Computed values

GaSiO6P (P1) was studied in r²SCAN, where its E_f equals -2.49 eV atom⁻¹.

GaTeF (Cmce) was studied in r2SCAN+rVV10, where its E_f equals -1.39 eV atom⁻¹.

Rb2TiF6 (P63mc) was studied in r²SCAN, where its E_f equals -3.53 eV atom⁻¹.

CaAuBi (P63mc) was studied in r²SCAN, where its E_f equals -0.77 eV atom⁻¹.